Simulation summary

Q: What does r²SCAN with HSE06 band edges give for an iridium dopant on a hafnium site (Ir_Hf) in o-hafnium(IV) oxide (Pca21, No. 29) (remark: spin-orbit coupling matters here, and is left out; less sure for a partly filled d or f shell; the carriers may be the host's own; a charge may not be stable; the host's gap may be too narrow)?
A: The (3+/2+) charge transition level above the VBM is 0.39 eV and the (3+/2+) charge transition level below the CBM is 5.69 eV.